formula  space group  system  method  calculated Eg^dir [eV]
Ba₂SrHf₃O₉  P4/mmm, #123  at 1.5 GPa  HSE06@PBE  5.661